Computed values

one-shot HSE06 on r2SCAN+rVV10 orbitals and geometries gives a free-standing (-111) film of 6 cation layers cut from monoclinic (P21/c) ZrO2 (with 2 H2O taken up on each face, doped with 1 Al for Zr and 1 interstitial H per 44 Å² cell, dopants in the second cation layer) (remark: not checked against measurements) a solution energy (taking up corundum and H2O and giving off monoclinic ZrO2) of 1.136 eV per Al.

r2SCAN+rVV10 gives a suspended 6-cation-layer-thick TiO₂ membrane cut parallel to the (101) plane of anatase (I41/amd) (unterminated 2×1 slab cell, 39 Å², 1 Al replacing Ti with 1 H at interstitial sites, dopants in the middle of the slab) (remark: not checked against measurements) a solution energy (taking up corundum and H2O and giving off rutile TiO2) of 0.064 eV per Al and a magnitude of the change on doping in the vacuum-level step of 0.03 eV.